Computed values

copper (space group Fm-3m), Co_Cu + C_i defect complex, cell with 108 lattice sites, defect–defect distance 3.11 Å, 3 bridging host atoms, C 6-fold coordinated to Cu by r2SCAN -> shortest C-Cu distance 1.91 Å
α-quartz germanium dioxide (space group P3121), substitutional Al on the Ge site adjacent to substitutional F on the O site, charge -1, spin 1/2, about C1 symmetry, nucleus: O with 2 Ge at 1.72 to 1.79 Å, 1.79 Å from the atom with the most spin by r2SCAN on HSE06 geometries (remark: this charge is never the stable one) -> quadrupole coupling eQVzz/h of ¹⁷O -7.71 MHz, net spin on the atom (in its Voronoi cell) 0.065 electrons
β-gallium oxide (space group C2/m), substitutional Be on the Ga site adjacent to substitutional C on the O site, charge 0, spin 1/2, on the Ga site with 4 O at a mean 1.84 Å and the O site with 3 Ga at a mean 1.87 Å, about C1 symmetry, nucleus: Ga with 4 O at 1.92 to 2.19 Å and 1 C at 1.99 Å, 1.99 Å from the atom with the most spin by r2SCAN on HSE06 geometries (remark: this charge is never the stable one) -> quadrupole coupling eQVzz/h of ⁶⁹Ga -44.3 MHz, net spin on the atom (in its Voronoi cell) 0.002 electrons
CH3OH* → CH3O* + H* on Ru(0001) with 3.1 nm⁻² of preadsorbed N,N'-dimethylacetamidinate, 1.59 nm² cell, Me-amd: N,N'-dimethylacetamidinate by r2SCAN+rVV10//rev-vdW-DF2 (remark: the same calculation in rev-vdW-DF2 missed its lab check on clean surfaces' barriers; it binds differently on the clean surface; the clean surface's cell may differ in width) -> energy of the transition state less that on the clean surface, both relative to the gas 0.32 eV
low-density amorphous structure of InGaZnO4 at 5.53 grams per cubic centimetre, O atom (neighbours Ga at 1.83 Å (which has 5 O), Zn at 1.96 Å (4 O), Zn at 2.03 Å (4 O), Zn at 2.23 Å (4 O)), sample 5, generated by quenching, no defect introduced, smeared by 1 eV, energy axis anchored to the peak position measured for ZnO by r2SCAN with a full core hole (remark: not checked against measurements; a learned potential made the glass) -> peak cross-section of the O K-edge absorption (1st of 2 peaks) 1.09 Mb, peak cross-section of the O K-edge absorption (2nd of 2 peaks) 1.15 Mb
wurtzite AlN with In on 8.33% of the cation sites and Y on 8.33% of the cation sites, stress-free, one quasi-random Al40In4Y4N48 cell, lowest unconstrained path found for polarization reversal in 48 formula units by HSE06 on r2SCAN+rVV10 geometries (remark: not checked against measurements) -> switching barrier 79.6 meV per formula unit
O vacancy near the interface of HfO2/SiO2 on Si(001), 0.8 Å inside a-SiO2, from interface 3, the second interface of SiO2 with HfO2, site with 2 Hf + 1 Si neighbours by HSE06 (remark: one site in one model) -> net spin moment (charge state +1) 1 μB, shortest distance across the vacancy, Hf-Hf (charge state +1) 3.19 Å, largest Hirshfeld spin of one atom, on Hf (charge state +1) 0.45 μB
H-decorated O vacancy close to the interface of HfO2 on Si(001), 2.7 Å deep in a-HfO2 from interface 1 (top (001) surface of Si) by HSE06 (remark: one site in one model; a nearby site is lower; a lower state of another sort isn't counted; a lower structure may be missing; the passivant doesn't stay bonded at the defect; includes a wider rearrangement of the stack; its depth differs with its charge; not checked against measurements) -> binding energy (positive if bound) relative to interstitial H 6.9 Å into the amorphous HfO2 (Fermi level at the VBM of Si) -0.13 eV
gallium phosphide, substitutional Pt on the Ga site, total magnetic moment 1 μB for q = -2 and 0 μB for q = -3 by HSE06 (remark: such values missed their lab check) -> emission width at 0 K (hole capture at charge -3) 0.14 eV
indium phosphide, substitutional Be on the In site adjacent to substitutional S on the P site, charge 0, C3v symmetry, local vibrational mode: the highest of 6, 2-fold degenerate by r2SCAN -> harmonic wavenumber 472 cm-1, harmonic wavenumber (64-site cell, one k-point) 480 cm-1
cubic scandium oxide (space group Ia-3), substitutional Al on the Sc site, Sc site type: 6 × O at mean 2.12 Å, spin polarization 1 μB at q = +1 and 0 μB at q = 0, metastable minimum used for q = +1 by DD-r2SCAN + one-dimensional multiphonon theory with HSE06 coupling (remark: from an extrapolated curve; near or past the s-wave limit, so it only shows fast capture; such values missed their lab check badly, and real capture can be far faster) -> direct multiphonon capture cross-section at 300 K (hole capture at charge 0) 1.8e-14 cm²
Ti substituting for Hf at the (011) twin boundary in monoclinic HfO2, charge 0, GB area of 1.13 nm² per solute atom by PBEsol (remark: not checked against measurements) -> segregation energy from a substitutional site in bulk HfO2 (negative if bound) (most stable site) -0.36 eV
cubic BN (F-43m) doped with Se on 1.56% of the N sites (1.3×10²¹ cm⁻³), periodically repeated neutral dopants, lattice constants fixed at the undoped r2SCAN values, no SOC by TASK on r2SCAN geometries (remark: the same calculation in HSE06 missed its lab check) -> Fermi level above the valence band edge 5.670 eV, optical effective mass of the electrons 0.401 m_e, unscreened plasma energy 2.14 eV
Zn2SnO4 (P4122) doped with Ce on 6.25% of the Sn sites (7.7×10²⁰ cm⁻³), periodically repeated neutral dopants, lattice constants fixed at the undoped r2SCAN values, no SOC by LAK on r2SCAN geometries (remark: not checked against measurements) -> calculated mean energy of the impurity band in the gap (above the valence band edge) 2.29 eV, calculated bottom of the impurity band in the gap (above the valence band edge) 2.29 eV, calculated top of the impurity band in the gap (above the valence band edge) 2.29 eV, filling of the impurity band in the gap 0.0 %, share on Ce of the impurity band in the gap 100 %, share on Ce's neighbors of the impurity band in the gap 0.0 %
a-In-Zn-O (cation ratio In:Zn = 1:1), O atom (bonded to 2 In and 2 Zn; 2.92 Å from the defect) at interstitial H (charge +1; as a hydroxyl; nearest metals Zn at 2.5 Å, Zn at 2.6 Å, Zn at 2.6 Å, In at 2.6 Å and In at 2.8 Å) by r2SCAN (remark: not checked against measurements; a learned potential made the glass; without the cell's charged background, about 0.2 eV higher per unit of positive charge; with the core hole its sign may differ) -> initial-state O 1s binding-energy shift (relative to its element's mean in the defect-free film) 0.56 eV, initial-state O 1s binding-energy shift (relative to the same atom without the defect) 0.43 eV
8-formula-unit BaTiO3 perovskite supercell with 1 Ge substituted for Ti, R3m, cell relaxed at zero pressure, pseudocubic frame with a ≤ b ≤ c by LDA (remark: the same calculation in r2SCAN+rVV10 missed its lab check; the cell is polar, so this may be a frozen ferroelectric's response) -> soft-mode share of the ionic permittivity along a 0.54, soft-mode share of the ionic permittivity along b 0.54, soft-mode share of the ionic permittivity along c 0.54
interstitial hydrogen near the GeO2/Ge(111) heterointerface, d = 5.8 Å from interface 1 into a-GeO2, bonding: 1 O (q = +1), 1 O (q = -1) by HSE06 (remark: one site in one model; a metastable level; includes a wider rearrangement of the stack; the H stays a proton, with its electrons on the stack's own atoms; this method missed its lab check) -> transition level above valence band of Ge (0/-1) 0.38 eV, transition level below conduction band of Ge (0/-1) 0.29 eV, transition level above valence band of amorphous GeO2 (0/-1) 3.84 eV, transition level below conduction band of amorphous GeO2 (0/-1) 1.34 eV
In-Ga-Zn oxide (amorphous, 1:1:2 metal atomic ratio), Zn atom (bonded to 4 O; 3.50 Å from the defect) at an O vacancy holding one H (charge +1; as H on metal; the missing O was bonded to 2 In and 2 Zn; nearest metals Zn at 1.7 Å, In at 2.2 Å, In at 2.5 Å, Zn at 2.7 Å and Ga at 3.2 Å) by HSE06 on r2SCAN geometries (remark: such values missed their lab check; a learned potential made the glass) -> quadrupole coupling C_Q of ⁶⁷Zn -26.9 MHz
copper dialuminide (space group I4/mcm), N at an interstitial site adjacent to a vacant Al site by r2SCAN (remark: not checked against measurements) -> formation energy relative to that of N's most stable site (extreme Cu-rich limit, where a native defect costs no energy) 0.80 eV, formation energy relative to that of N's most stable site (extreme Al-rich limit, where a native defect costs no energy) 1.24 eV, formation energy relative to that of N's most stable site (chemical potentials midway between their two extremes) 1.02 eV
a shorted capacitor of wurtzite Al0.67Sc0.33N (0001) on Pt(111) and under Nb-ended NbN(111), 8 cation planes thick, ordered alloy with zigzag chains of the rarer cation, fcc Pt and rock-salt NbN strained to fit the film, abrupt single-domain model, at the bottom electrode by r2SCAN+rVV10 (remark: this method missed its lab check; the top electrode is strained by up to 5.0%; a band edge is near the Fermi level in r2SCAN+rVV10, so carriers may spill into the film; includes any change in the interface's bonding) -> change in the electron barrier on polarization switching (pointing away from the electrode minus toward it) -0.65 eV, effective screening length -0.028 Å
slab of orthorhombic Hf0.5Zr0.5O2 between the (001) faces of two tungsten electrodes, with a further 6.0 O atoms per square nanometre, O atom (bonded to 3 W at 2.08 to 2.29 Å and 1 Zr at 2.22 Å; 1.4 Å from the defect's centre; 0.3 Å outside the electrode's outer plane that the polarization points towards) at a W vacancy (in the electrode's outer plane that the polarization points towards) in a stack by PBEsol ΔSCF on r2SCAN geometries (remark: atoms' shifts narrowly missed their lab check; one small model of the interface; the stack has a lower, rebuilt form; includes a wider rearrangement of the stack; atoms move off their sites) -> core-level O 1s binding-energy shift (relative to the same atom without the defect) -0.57 eV, initial-state part of the O 1s shift (relative to the same atom without the defect) -0.14 eV, final-state (screening) part of the O 1s shift (relative to the same atom without the defect) -0.43 eV
TiSi2(001) (Strukturbericht C54, clean surface), surface Si atom (bonded to 2 Si and 4 Ti, and to Si of the adsorbate; 0.1 Å above the adsorbate-free surface's top heavy atom; one of 2 alike) beside intact adsorbed SiH2, adsorbed at an areal density of 0.64/nm² by RPBE ΔSCF on r2SCAN+rVV10 geometries (remark: its lab check passed, but had no case like this; the thin slab distorts; the surface is metastable, as it has a lower form) -> core-level Si 2p3/2 binding energy (from the Fermi level, calibrated to one measured line) 99.27 eV, core-level Si 2p3/2 binding-energy shift (relative to the substrate's own line) 0.19 eV
2×1 reconstruction of clean Si0.5Ge0.5(001), band of the antisymmetric B-H stretch of BH2 bonded to Si (one mode per cell) at the reacting site after the step BH3(g) → BH2* + H* (at the two atoms of one dimer (bare Si and bare Si)), simulation cell of 2.5 nm² by r2SCAN+rVV10 (remark: the product may have lower forms) -> mean length of the stretching bonds 1.194 Å, Cartesian force constant between the bond's two atoms (along the bond) 22.1 eV/Å²
amorphous In-Zn oxide (In:Zn = 1:2), O atom (bonded to 3 Zn; 2.85 Å from the defect) at an O vacancy holding one H (charge +1; as H on metal; the missing O was bonded to 3 Zn; nearest metals Zn at 1.7 Å, Zn at 1.8 Å, Zn at 2.7 Å, Zn at 2.9 Å and Zn at 3.2 Å) by r2SCAN (remark: not checked against measurements; a learned potential made the glass; without the cell's charged background, about 0.2 eV higher per unit of positive charge; with the core hole its sign may differ) -> initial-state O 1s binding-energy shift (relative to its element's mean in the defect-free film) -0.29 eV, initial-state O 1s binding-energy shift (relative to the same atom without the defect) 0.10 eV